First-principles data

monoclinic ZrO₂(-111), hydroxylated (4.5 bridging OH per nm²), reaction O-H* + SiMe3(NMe2) → O-SiMe3* + HNMe2 (SiMe3(NMe2) = (dimethylamino)trimethylsilane), supercell area 1.33 nm², p_gas = 10 Pa; transition-state theory on HSE06-D3(BJ)//r²SCAN+rVV10 (remark: not checked against measurements); Arrhenius activation energy for product desorption into the gas phase at 250 °C 0.41 eV; base-10 logarithm of the product desorption rate constant in s⁻¹ at 250 °C 12.0
amorphous Si₃N₄ with surface densities of 4.3 NH₂ and 4.3 NH per nm², reaction N-H* + TiBr4 → N-TiBr3* + HBr, supercell area 1.16 nm², p_gas = 10 Pa; transition-state theory on r²SCAN+rVV10 (remark: not checked against measurements; its edge-sharing tetrahedra may be unusually reactive; one patch of a glass that a learned potential made; the adsorbed by-product has given its proton to another atom; the slab has a lower form); Arrhenius activation energy for product desorption into the gas phase at 250 °C 0.57 eV; log10 of the product desorption prefactor in s⁻¹ (250 °C) 16.2; base-10 logarithm of the product desorption rate constant in s⁻¹ at 250 °C 10.7
methylated amorphous SiO₂ as a model for SiOCH, with 2.8 Si–CH₃ nm⁻² and 1.4 OH nm⁻², reaction [C4H9O3P]H* + Ru(EtCp)(dmpd) → [C4H9O3P]Ru(EtCp)* + Hdmpd (Ru(EtCp)(dmpd) = (2,4-dimethylpentadienyl)(ethylcyclopentadienyl)ruthenium) at a full inhibitor layer of butylphosphonic acid (bound by BuPO3H2 + OH* → PC4H10O3* + H2O; 0.7 per nm²), supercell area 1.45 nm², p_gas = 10 Pa; transition-state theory on r²SCAN+rVV10 (remark: not checked against measurements; one patch of a glass that a learned potential made; the slab may have a lower form; with estimated vibrations); Arrhenius activation energy for product desorption into the gas phase at 250 °C 0.89 eV; log10 of the product desorption prefactor in s⁻¹ (250 °C) 19.7; base-10 logarithm of the product desorption rate constant in s⁻¹ at 250 °C 11.1
amorphous Ta2O5 with 4.7 OH per nm², reaction C5H13O3Si* + H* → C5H14O3Si at a full inhibitor layer of trimethoxy(propyl)silane (bound by Si(nPr)(OMe)3 + H* → SiC5H13O2* + CH4O; 1.6 per nm²), 1.27 nm² cell; transition-state theory on r²SCAN+rVV10 (remark: this method missed its lab check on layers' densities and losses; one patch of a glass that a learned potential made; other bonds change too; the slab has a lower form); Arrhenius activation energy for product desorption into the gas phase at 250 °C 1.74 eV; log10 of the product desorption prefactor in s⁻¹ (250 °C) 21.2; base-10 logarithm of the product desorption rate constant in s⁻¹ at 250 °C 4.4